## otherwise H-passivated Ge(001)-2×1 surface, reaction SnH2* → Sn* + H2(g) (elimination from an adsorbed fragment; the group's H leaves with one of its own H atoms) bridging neighbouring atoms of two dimers in one row (Ge and Ge), 2.56 nm² cell
transition-state theory on RPBE//r²SCAN+rVV10 results
remark: not checked against measurements
log10 of k in 1/s for the activated step at a temperature of 300 °C: 1.0
log10 of k in 1/s for the activated step at a temperature of 400 °C: 2.9
log10 of k in 1/s for the activated step at a temperature of 500 °C: 4.3

## rutile (titanium dioxide), Ti-site vacancy, net spin 1 μB at charge -1 and 0 μB at charge -2, in a metastable form at charge -2
DD-r²SCAN results
remark: one charge is never the lowest (negative U); depends on the cell's size; the host also self-traps holes; from an extrapolated curve; such barriers missed their lab check, and real ones can be far lower
hole capture barrier E_b (classical, CCD, initial charge state q = -2): 0.01 eV

## the reaction TiCp2* + H* → Ti(Cp)* + CpH* on Si/Ti-terminated C54-TiSi2(131) (axes a < b < c)
harmonic transition-state theory on RPBE//rev-vdW-DF2 results
remark: an adsorbate's ring lies on the surface, and has nearly left its metal; only an estimate, as no saddle converged
log10 k_fwd (s⁻¹ per site, unit coverages) at 200 °C: -5.8
log10 k_fwd (s⁻¹ per site, unit coverages) at 300 °C: -2.3
log10 k_fwd (s⁻¹ per site, unit coverages) at 400 °C: 0.1

## MgZn3Se4 [#215], C on the Se site, an ordered alloy
r²SCAN results
remark: the spin is unsure
on-site magnetic moment of C in the +1 charge state, integrated over the PAW sphere: 0.33 μB
on-site magnetic moment of C in the 0 charge state, integrated over the PAW sphere: 0.63 μB
on-site magnetic moment of C in the -1 charge state, integrated over the PAW sphere: 0.35 μB

## bare Mo(110), C atom (bonded to H and 2 C, and to Mo of the surface) of intact adsorbed HfCp(NMe2)3, coverage 0.89 per nm²
r²SCAN+rVV10 results
remark: partly dissociated, with a bond stretched by over 18%
r(C-H): 1.09 Å
shortest C-C bond distance: 1.49 Å
largest bonded C–C distance: 1.51 Å
C–Mo(surf) bond length: 2.29 Å
height above the topmost non-hydrogen atom of the adsorbate-free surface: 2.1 Å

## wurtzite gallium nitride [#186], As on the N site paired with a Ga-site vacancy, charge -3
r²SCAN results
remark: such values missed their lab check
N 1s ΔBE (initial state, defective minus perfect crystal, 2-atom average at 2.5 Å from the defect center): -2.52 eV
ΔE_B(N 1s) w.r.t. perfect bulk (initial-state approx., 1 atom, 2.6 Å from defect center): -2.51 eV

## amorphous Ga-Zn oxide (Ga:Zn = 1:1), O atom (of a hydroxyl; neighbours Zn at 2.00 Å (which has 5 O), Zn at 2.03 Å (4 O), Zn at 2.04 Å (3 O); H at 0.996 Å; 1.0 Å from the defect) at interstitial H (charge -1; as a hydroxyl; nearest metals Zn at 2.2 Å, Ga at 2.5 Å, Zn at 2.5 Å, Zn at 2.7 Å and Ga at 3.0 Å)
r²SCAN results
remark: not checked against measurements; a learned potential made the glass; metals trap two of the electrons; without the cell's charged background, about 0.2 eV higher per unit of positive charge; with the core hole its sign may differ
initial-state O 1s core-level binding energy shift relative to the O average in the defect-free film: -0.35 eV
initial-state O 1s core-level binding energy shift relative to the same atom in the defect-free structure: 0.11 eV

## reaction HCOOH* → CHOH* + O* on Ru(10-15) precovered with 1.2 DMPD per nm², 1.69 nm² cell, dmpd: 2,4-dimethylpentadienyl
r²SCAN+rVV10//rev-vdW-DF2 results
remark: not checked against measurements
ΔE_rxn (species adsorbed separately): -0.78 eV

## a-InGaZnO (In:Ga:Zn = 1:3:6), O atom (bonded to 1 Ga and 2 Zn at 1.83 to 2.02 Å), defect-free, quenched sample 6
HSE06 on r²SCAN geometries results
remark: such values missed their lab check; a learned potential made the glass
C_Q (e²qQ/h) of ¹⁷O: 5.15 MHz

## gas-phase protolysis PtH(CH3)2Cp + H2 → PtH2(CH3)Cp + CH4
ωB97M-V//ωB97X-D3(BJ) results
Eckart tunneling coefficient of the highest-lying transition state at 100 °C: 1.8
Eckart tunneling coefficient of the highest-lying transition state at 200 °C: 1.4
Eckart tunneling coefficient of the highest-lying transition state at 300 °C: 1.3
Eckart tunneling coefficient of the highest-lying transition state at 400 °C: 1.2

## carbon [#227], Al substitutional paired with a N substitutional, in its lowest form at each charge
HSE results
charge-state transition level (+/0) referenced to the VBM: 0.02 eV
pressure coefficient of ε(+1/0) − E_V: 0 meV/GPa
rate of change with pressure of E_C − E_T for the (+1/0) level: 6 meV/GPa

## loss of one H atom from adsorbed Hf(NH2)F3 to the Hf/N-terminated HfN(100) surface, leaving Hf(NH)F3* and H*
rev-vdW-DF2 results
remark: this method missed its lab check; the barrier may be too low, as DFT didn't follow the whole path
forward barrier E_a,fwd, referenced to the adsorbed reactant: 1.03 eV

## copper [#225], ordered alloy with Se on 1 of 16 Cu sites, neutral Cu15Se cell of symmetry Im-3m
GGA-PBEsol results
average lattice constant a (per host unit cell): 3.608 Å

## hafnium oxide [#29], Ti on the Hf site paired with interstitial O, charge -1, spin 1/2, about C1 symmetry, nucleus: Hf with 7 O at 2.06 to 2.23 Å, 2.06 Å from the atom with the most spin
HSE results
remark: this charge is never the stable one; the electron may be partly the host's own
∫(ρ↑ − ρ↓) dV over the atom's Voronoi cell: -0.009 electrons
net p-electron spin within the atom's projector augmented-wave sphere: -0.001 electrons
d contribution to the site's PAW-sphere spin magnetisation: -0.010 electrons

## monolayer HfOF2 in the NbOI2 structure, in a form with no polar shift, on the polar form's lattice
r²SCAN results
remark: not checked against measurements; it has no polar well
total energy with respect to the polar structure: 0.0 meV per 8-atom cell

## niobium phosphide [#109], NbAs-type structure
GGA-PBEsol results
cell parameter a: 3.322 Å
unit-cell parameter c: 11.289 Å
experimental value: a = 3.334, c = 11.378 Å (β, NbAs type)

## InGaZnO4 [P2/m], Si on Ga's site next to a vacancy of In, with its cations ordered, on the In site with 6 O neighbours at a mean 2.19 Å, net spin 1 μB at charge -1 and 0 μB at charge -2
HISS results
remark: from an extrapolated curve; such barriers missed their lab check, and real ones can be far lower
hole capture barrier E_b (classical, CCD, initial charge state q = -2): 0.06 eV

## pristine Co(0001), S atom (bonded to 3 Co of the surface) of reacted SOCl2 (split into S (on Co), O (on Co) and 2 × Cl (on Co)), coverage 1.19 per nm²
r²SCAN ΔSCF on r²SCAN+rVV10 geometries results
remark: not checked against measurements; other products may be lower
work-function-corrected S 2p3/2 binding-energy shift (φ of the adsorbate-free surface added) relative to S coordinated by O and 2 Cl in the free SOCl2 molecule: -8.57 eV
initial-state part of the S 2p3/2 shift (relative to S bonded to O and 2 Cl in gaseous SOCl2, after adding the adsorbate-free surface's work function): -4.52 eV
final-state (screening) part of the S 2p3/2 shift (relative to S bonded to O and 2 Cl in gaseous SOCl2, after adding the adsorbate-free surface's work function): -4.05 eV

## SiO2(101) (α-cristobalite, 4.9 single silanols/nm²), reaction O-Sn(OMe)3* + NH3 → O-Sn(NH2)(OMe)2* + MeOH (co-reactant's ligand exchange; following O-H* + Sn(OMe)4 → O-Sn(OMe)3* + MeOH; the grafted Sn is bonded to one O and one OH of the surface), 1.63 nm² cell
RPBE//r²SCAN+rVV10 results
remark: not checked against measurements
ΔE_ads of the pre-reaction complex (negative when bound): -0.55 eV
net energy change from isolated reactants to isolated products: 0.10 eV
reaction energy from separated reactants to separated products at the most favorable site found: -0.12 eV
reaction energy from isolated reactants to adsorbed products (before desorption): -0.13 eV
desorption energy E_des of the gaseous product: 0.23 eV

## gas-phase protolysis Mo((CH3)3CN)2(N(CH3)2)2 + HCOOH → Mo((CH3)3CN)2(N(CH3)2)(HCOO) + HN(CH3)2
r²SCAN-D4//ωB97X-D3(BJ) results
remark: the same calculation in ωB97M-V missed its lab check on transition metals' reaction enthalpies
ΔH of reaction at 298 K: -44.6 kJ mol⁻¹

## rutile tin dioxide [#136], Pt on the Sn site, charge +1, spin 1/2, about D2h symmetry, nucleus: Sn with 6 O at 2.05 to 2.16 Å, 3.73 Å from the atom with the most spin, mean of 4 alike
HSE results
remark: the isotropic part lacks core polarization
isotropic component of the tin-119 hyperfine tensor: 41.7 MHz
¹¹⁹Sn dipolar hyperfine coupling T (A∥ = a_iso + 2T): 1.59 MHz

## amorphous In-Ga-Zn oxide (In:Ga:Zn = 3:2:1), O atom (bonded to 1 In, 1 Ga and 1 Zn; 3.78 Å from the defect) at an O vacancy (charge 0; the missing O was bonded to 1 In, 1 Ga and 1 Zn; nearest metals Zn at 2.1 Å, In at 2.3 Å, Ga at 2.5 Å, Ga at 2.6 Å and Zn at 3.2 Å)
r²SCAN results
remark: not checked against measurements; a learned potential made the glass; with the core hole its sign may differ
initial-state O 1s core-level binding energy shift relative to the O average in the defect-free film: 0.42 eV
initial-state O 1s core-level binding energy shift relative to the same atom in the defect-free structure: 0.24 eV

## Ta5N6 [#193], Ti_i diffusion
r²SCAN results
Bader charge of Ti in the lowest-energy configuration: 1.74 e
magnetic moment of Ti in the lowest-energy state: 0 μB
relaxation volume in the lowest-energy state: 4.5 Å^3
shortest Ti-N distance in the lowest-energy state: 2.14 Å

## sixfold-coordinated site on the α-AlF3 (01-12) surface, reaction Al* + 3 F* + DME(g) → Al vacancy + AlF3(DME)(g) (DME = 1,2-dimethoxyethane) at a top Al atom (originally bonded to 6 F), 1.92 nm² cell
r²SCAN+rVV10 results
remark: not checked against measurements
overall reaction energy per removed atom: 3.99 eV

## amorphous indium-gallium oxide (1:5 In:Ga), Ga atom (bonded to 5 O; 2.58 Å from the defect) at interstitial H (charge +1; as a hydroxyl; nearest metals Ga at 2.4 Å, Ga at 2.6 Å, Ga at 2.9 Å, Ga at 2.9 Å and In at 3.1 Å)
r²SCAN results
remark: such values missed their lab check; a learned potential made the glass; includes a lasting rearrangement of the glass
C_Q (e²qQ/h) of ⁷¹Ga: 21.7 MHz
quadrupolar asymmetry parameter η_Q: 0.31

## MoSi2 [I4/mmm], O trapped at a vacancy of Si, O next to 2 Si and 1 Mo
r²SCAN results
minimum O-Si distance: 1.84 Å
minimum O-Mo distance: 2.10 Å
distance from O to the nearest ideal Si lattice site (vacant): 0.87 Å

## SiH2Cl adsorbed on Si-terminated MnP-type RhSi(011) (axes b < a < c) precovered with 4.4 PF3 per nm², 1.58 nm² cell
rev-vdW-DF2 results
remark: this method missed its lab check on clean surfaces
formation energy relative to SiH4(g), HCl(g) and H2(g): -1.28 eV

## single Al adatom at an W-substituted B-type step of Al(111), with every second edge atom replaced by W
transition-state theory on RPBE with r²SCAN+rVV10's prefactor results
remark: the same calculation in r2SCAN+rVV10 missed its lab check on barriers; the added element's arrangement is assumed
rate constant k(25 °C) per path for hops along the step's lower edge: 0.0027 s⁻¹
rate constant k(100 °C) per path for hops along the step's lower edge: 3.0 s⁻¹
rate constant k(250 °C) per path for hops along the step's lower edge: 9100 s⁻¹
rate constant k(400 °C) per path for hops along the step's lower edge: 780000 s⁻¹

## otherwise H-covered Si(001)-2×1, those unreacted Si-H bonds that were held in place (14 per cell) around the step Cl* + H* → HCl(g) (with both atoms from the first of two neighbouring top atoms that aren't dimerised (SiH-Cl and SiH-H); each site atom also has an outer H), 2.4 nm² cell
finite-field PBEsol results
remark: not checked against measurements; each bond is taken as a local mode
total IR absorption intensity of these bonds' stretches in the step's initial state (E-field along the surface normal): 167 km/mol

## wurtzite BeO [P63mc], interstitial N, charge -1, no free-carrier scattering, 1e20 defects/cm³
r²SCAN + T-matrix and Boltzmann transport results
remark: this method missed its lab check on dopants that give free carriers; the defect's scattering is probably a little low
lattice thermal conductivity perpendicular to the c axis at 300 K: 156 W/mK
phonon thermal conductivity parallel to the c-axis at T = 300 K: 152 W/mK

## β-Si3N4(0001) with 6.0 NH2 and 6.0 NH per nm², intact adsorbed SiH2(NHtBu)2, coverage 0.67 per nm²
r²SCAN on r²SCAN+rVV10 geometries results
ΔE_vac (adsorbate-covered minus adsorbate-free surface): 0.27 eV

## ZnTe (F-43m) with I on 6.25% of the Te sites (1.1×10²¹ cm⁻³), periodic array of neutral dopants, at the undoped r2SCAN+rVV10 lattice, no spin-orbit coupling
r²SCAN results
remark: the same calculation in HSE06 missed its lab check; the sampled k-points may miss some valleys
absorption-edge upshift ΔE (undoped host + jellium, same electron concentration n): 0.759 eV
Drude effective mass of the pure host with as many conduction electrons on a homogeneous positive background: 0.282 m₀
unscreened plasma energy ħω_p of the undoped host at the same electron density in jellium: 2.33 eV